Computed values

When ZnZrNi2 (P4/mmm) (on the lattice of MgZrNi2) is calculated with HSE06, the lowest zone-centre optic mode frequency (negative when imaginary) is 100.7 cm⁻¹.
When Hf2Mn3Fe (R-3m) is calculated with PBEsol+SOC, the mean density of states in a window of roughly ±0.2 eV centred on EF is 0.960 states/eV per atom, the highest spin magnetic moment among all atomic sites is 1.459 μ_B and the maximum absolute local orbital moment is 0.054 μ_B.
When Hg4Zn3Se2Te5 (R3m) (+0.8% biaxial strain parallel to (11-20)) is calculated with Stillinger-Weber (force field) (remark: without LO-TO splitting), the top zone-centre optical mode is 291 cm⁻¹.
When CuO (P42/mmc) (+4.5% biaxial strain in the (100) plane) is calculated with PBEsol+DMFT, the computed band gap Eg is 2.4 eV.
We ran GFN1-xTB (tight binding) on Pb4SSe2Te (P4/mmm) (-1% biaxial strain in the (001) plane) and found that its atomic volume is 26 A^3/atom.
When CaMg3P2N6 (P1) is calculated with PBEsol, the computed band gap Eg is 3.4 eV.
When LuMnNiGe2 (I-4m2) is calculated with AM05, the computed band gap Eg is 0.0 eV.
When Ga7P2AsSb4 (R3m) is calculated with PET-OMAD-S (machine-learned potential), the bulk elastic modulus is 57 GPa.
We ran PET-OMat-S (machine-learned potential) on LiYAuIn (F-43m) and found that its atomic volume is 20 A^3/atom.
When NiAl4Ge (P4/mmm) is calculated with PBEsol, the computed band gap Eg is 0.0 eV.
When RaAlInTe4 (I222) (+1.2% uniaxial deformation along [100]) is calculated with HSEsol, the computed band gap Eg is 2.0 eV.
When Ge5SSe2Te2 (R3m) (-1% biaxial strain parallel to (0001)) is calculated with PBEsol, the lowest zone-centre optic mode frequency (negative when imaginary) is 44.63 cm⁻¹.
We ran PET-OMAD-S+D3(BJ) (machine-learned potential) on SnTeS4 (C2/m) and found that its atomic volume is 22 A^3/atom.
We ran r2SCAN+D3(BJ) on In2Te5 (C2/m) (+1.5% uniaxial strain along [010]) (remark: without LO-TO splitting) and found that its top zone-centre optical mode is 202 cm⁻¹.
We ran r2SCAN+rVV10 on In2AlNAs2 (I-4m2) (+1% biaxial strain parallel to (001)) and found that its atomic volume is 22 A^3/atom.
We ran SevenNet-0 (machine-learned potential) on Cu4In3AuSn4 (I-42m) and found that its atomic volume is 22 A^3/atom.
When Si2CGe (P3m1) (+0.8% biaxial strain parallel to (0001)) is calculated with PBEsol, the electron-phonon resistivity at 300 K is 64 micro-ohm cm.
We ran PET-OMAD-S (machine-learned potential) on ordered InAs0.75Sb0.25 (R3m) (-1% biaxial strain parallel to (0001)) (remark: without LO-TO splitting) and found that its top zone-centre optical mode is 214 cm⁻¹.
When SrCaY2Au4Zn4 (C2/m) (-2.4% biaxial strain in the (001) plane) is calculated with HISS, the energy relative to the unstrained structure is 8.066 meV per atom and the average in-plane normal stress (+ tensile, − compressive) is -2.227 GPa.
We ran r2SCAN+D3(BJ)-ATM+SOC on BaGaAlSe4 (P4/nbm) (+0.75% biaxial strain parallel to (001)) and found that its energy relative to the unstrained structure is 0.611 meV per atom and its average in-plane normal stress (+ tensile, − compressive) is 0.452 GPa.
We ran r²SCAN on Ag2CuIn (I4/mmm) and found that its formation energy is 0.0 eV atom⁻¹.
We ran PET-OMat-S (machine-learned potential) on CdZnTe2 (Pmm2) (-1% biaxial strain in the (001) plane) (remark: without LO-TO splitting) and found that its top zone-centre optical mode is 184 cm⁻¹.
We ran PBEsol+DMFT on V5FeRu2 (Cmmm) and found that its largest long-lived d-shell local moment in the paramagnetic state is 0.578 μ_B, its largest instantaneous d-shell moment m_inst is 1.864 μ_B and its quasiparticle mass enhancement 1/Z is 1.396.
We ran AM05 on AgAuSrSnCl6 (R3) (remark: doubtful: it includes the strain energy of another functional's geometry) and found that its formation energy is -1.0 eV atom⁻¹.
We ran PET-OMat-S (machine-learned potential) on Mg3Zn4Se7 (R3m) (remark: without LO-TO splitting) and found that its top zone-centre optical mode is 323 cm⁻¹.
When SrB2C2 (I4/mcm) is calculated with PBEsol, the elastic tensor component C44 is 61.50 GPa, the max. Γ phonon freq. (computed cell) is 1264 cm⁻¹, the Poisson's ratio (Voigt–Reuss–Hill average) is 0.210, the polycrystalline P-wave velocity is 8.310 km/s, the transverse acoustic velocity vT in polycrystalline form is 5.036 km/s and the Debye characteristic temperature from elastic data is 732.1 K.
We ran PBEsol on IrIn6 (P4/mmm) (-2% biaxial strain parallel to (001)) and found that its mean density of states in a window of roughly ±0.2 eV centred on EF is 0.491 states/eV per atom and its average in-plane normal stress (+ tensile, − compressive) is -1.308 GPa.
We ran PBEsol on wolframite-type ScNbO4 (P2/c) and found that its Debye characteristic temperature from elastic data is 543.1 K.
We ran vdW-DF-cx on Pt2CuZn5 (I4/mmm) and found that its mean density of states in a window of roughly ±0.2 eV centred on EF is 0.303 states/eV per atom.
When ordered Sn0.5Ge0.5O2 (I-4m2) is calculated with PBEsol (remark: without LO-TO splitting), the top zone-centre optical mode is 782 cm⁻¹.
We ran PBEsol on AgAlTe2O8 (C2/m) and found that its bulk elastic modulus is 35 GPa.
We ran PBEsol on Pb4Zn2Se3Te3 (Cm) (remark: without LO-TO splitting) and found that its top zone-centre optical mode is 221 cm⁻¹.